crystal, case, theory, remark, distance between the attacked Si and the attacking H of the molecule [Å]
hydrogenated amorphous silicon carbonitride (SiCN:H) with 21% H (modelled as Si46N32C26H28), "reaction Si-H + H2 → Si-H + H2 of one molecule with one Si-H bond, at one 1.46 Å bond picked for a low product, with the attacked Si bonded to 1 H, 2 N and 1 C, and the leaving H to 1 Si, in the product", r2SCAN+rVV10, the glass is a bond-switching model, 1.46